Calculated properties

formula  symmetry  system  method  remark  result
GaF₃(01-12) carrying one additional GaF₃ formula unit  -  reaction Ga* + 3 F* + HCOOH(g) → GaF2(HCOO)(g) + HF(g) at the added Ga atom (originally bonded to 6 F), surface unit cell of 2.01 nm²  r2SCAN+rVV10  this method missed its lab check on which materials etch  overall reaction energy, normalised to the number of atoms removed 2.53 eV
cubic ordered Mg₀.₇₅Cd₀.₂₅Te  P-43m  Mg-site W, alloy with ordered site occupancies  DFT-HSE06  -  r_min(W–Te), charge state q = +2 2.64 Å; off-centre displacement of the W atom at charge +2 0.01 Å; r_min(W–Te), charge state q = +1 2.68 Å; off-centre displacement of the W atom at charge +1 0.08 Å; r_min(W–Te), charge state q = 0 2.75 Å; off-centre displacement of the W atom at charge 0 0.01 Å
outward N diffusion at Mo(100)  -  N overlayer of areal density 5.0 nm⁻² (4 atoms per cell), most weakly held atom rising from its optimal site 2.15 to 4.3 Å beneath the surface to its optimal site no more than 2.15 Å beneath it, remainder left adsorbed  RPBE + harmonic transition-state theory on rescaled rev-vdW-DF2 geometries and vibrations  not checked against measurements  log₁₀(k/s⁻¹) at 200 °C -7.7; log₁₀(k/s⁻¹) at 300 °C -4.1; log₁₀(k/s⁻¹) at 400 °C -1.5
cubic metallic silver (Ag)  Fm-3m  N interstitial, in equilibrium with N₂ at 1 bar, compound phases excluded  r2SCAN+rVV10 on rescaled r2SCAN geometries  the same calculation in r2SCAN missed its lab check on heats of solution  log10 of the nitrogen solubility (atoms per host atom) at 100 °C -45.2; log10 of the nitrogen solubility (atoms per host atom) at 400 °C -26.9; log10 of the nitrogen solubility (atoms per host atom) at 800 °C -18.3
hydroxylated α-Al₂O₃(1-102) (4.1 terminal OH/nm², 4.1 bridging OH/nm²)  -  band of the bend of OH bonded to three Al (the highest in wavenumber of 4 such; 3 modes per cell) at the reacting site after the step O-H* + HfCl4 → O-HfCl3* + HCl, 1.2 nm² supercell  r2SCAN+rVV10  not checked against measurements; the product may have lower forms  IR intensity per cell with the field normal to the surface 25 km/mol
cubic calcium difluoride (CaF₂)  Fm-3m  H interstitial adjacent to a Ca vacancy, defect charge -1, point group C2v  HSE06 at r2SCAN's lattice  -  mean H–F distance over 2 neighbors of the defect H atom in a 72-site cell with one k-point 1.143 Å; H···F separation between the defect's hydrogen atom and the nearest acceptor it points towards in the 72-site cell with a single k-point 1.147 Å
Al₀.₂₅Ga₀.₇₅N with Si₃N₄ films on its polar faces  -  N atom (bonded to 3 Ga at 1.91 to 1.92 Å; 0.0 Å from the defect's centre; 1.0 Å into the Al0.25Ga0.75N from the interface at the N face (000-1) of Al0.25Ga0.75N) at an N dangling bond (backed by three Ga) (charge 0; spin moment 1 μB; 1.0 Å into the Al0.25Ga0.75N from the interface at the N face (000-1) of Al0.25Ga0.75N) in a stack  DFT-HSE06  one small model of the interface  IAO-derived net atomic charge q(N) in the ground state -0.60 e
cubic gallium(III) antimonide (GaSb)  F-43m  Zn_Ga at the Sb core of the 90° Shockley partial dislocation, Burgers vector 1/6⟨112⟩, line along ⟨110⟩, glide plane (111), core structure: glide set, with the double-period reconstruction, one defect per 17.3 Å of line  dielectric-dependent r2SCAN hybrid on r2SCAN geometries  the same calculation in r2SCAN missed its lab check in Si; includes the potential of a charged line, which depends on the cell; an electronic state is unsure  E_b to the dislocation (q = -1, E_b > 0 attractive) 0.43 eV
bare anatase-phase TiO₂ (101) substrate  -  O atom (bonded to O and 2 Ti of the surface) of adsorbed atomic O, adsorption density 0.86 nm⁻²  HSE06 ΔSCF on r2SCAN+rVV10 geometries  -  binding energy E_b of the oxygen 1s level with respect to the vacuum level of the surface without adsorbates (calibrated to one measured line) 538.15 eV; XPS chemical shift of O 1s from the substrate component 2.50 eV
zinc-blende gallium monophosphide  F-43m  P vacancy adjacent to P-site N, charge 0, spin 1/2, about C1 symmetry, nucleus: Ga with 1 N at 2.06 Å and 2 P at 2.44 to 2.45 Å, with the most spin  r2SCAN on HSE06 geometries  this charge is never the stable one  Voronoi spin population of the atom 0.401 electrons
Sb-doped rutile TiO₂ (4 Sb on Ti sites and 1 Ti vacancy per 12 formula units)  -  lowest arrangement found, stress-free, space group Pmm2, the ideal rutile cell's axes a ≤ b, single domain at 0 K and fixed strain  r2SCAN+rVV10 with PBEsol's Born charges and ε∞  this method missed its lab check; the rutile cell can't hold a distortion that may lower it; a very soft mode makes the permittivity uncertain along one axis; functionals disagree over twofold along one direction; the cell is polar, so this may be a frozen ferroelectric's response; undoped rutile TiO2 comes out much too soft  isotropic average of the static dielectric tensor 118; static dielectric constant ε_0 in the a direction 137; ε_b(0) 137; static k value in the c direction 81.6
zircon-type hafnium(IV) silicate  -  Hf-site Cu, charge 0, spin 3/2, about Cs symmetry, nucleus: Si with 4 O at 1.57 to 1.67 Å, 3.49 Å from the atom with the most spin  r2SCAN on HSE06 geometries  a lower, rearranged state exists; the ground state is unsure  Voronoi spin population of the atom -0.017 electrons
amorphous In-Zn oxide (In:Zn = 1:5)  -  O atom (bonded to 4 Zn; 3.32 Å from the defect) at an O vacancy holding one H (charge +1; as H on metal; the missing O was bonded to 4 Zn; nearest metals Zn at 1.9 Å, Zn at 1.9 Å, Zn at 2.1 Å, Zn at 2.6 Å and Zn at 3.2 Å)  HSE06 on r2SCAN geometries  such values missed their lab check; a learned potential made the glass  ¹⁷O quadrupolar coupling constant C_Q -2.62 MHz
shorted MIM capacitor with a wurtzite Al₀.₆₇Sc₀.₃₃N(0001) dielectric and Pt(111) electrodes  -  8 cation planes thick, ordered alloy with zigzag chains of the rarer cation, fcc Pt strained to fit the film, single domain, with 1/3 O added for each outermost cation at its top interface, polarized away from the top interface  HSE06 band edges on the r2SCAN+rVV10 line-up  this method missed its lab check; an interface reacted  electron SBH at the interface on the tail side of the polarization vector 1.85 eV; conduction-band offset from the electrode Fermi level (P toward the interface) 2.57 eV; hole SBH at the interface on the tail side of the polarization vector 2.48 eV; Φ_p (P pointing toward the interface) 1.76 eV
Rh_3 on OH-covered monoclinic HfO₂(-111) (terminal OH: 2.3 nm⁻², bridging OH: 2.3 nm⁻²)  -  most stable cluster geometry obtained, surface reaction not included  r2SCAN+rVV10  this method missed its lab check; may include a change of the surface itself; rests on an intact structure that is metastable against reacting with the surface  binding energy per atom relative to isolated adatoms (positive = bound) 0.40 eV; E_detach (one atom to an isolated adatom) 0.77 eV
Ti5Si3  P63/mcm  He migration by the interstitial mechanism  PBEsol on rescaled r2SCAN geometries  not checked against measurements  classical energy barrier to three-dimensional migration (no ZPE) 2.38 eV; 3D diffusion barrier with r2SCAN zero-point correction 2.41 eV